crystal & space group & functional & remark & energy relative to the β-Sn phase [meV per atom] \\
\hline
tin (Sn) & Immm & r²SCAN+SOC & doubtful: it includes the strain energy of another functional's geometry & 107.3 \\
diamond cubic Si & Fd-3m & GGA-PBEsol & - & -186.5 \\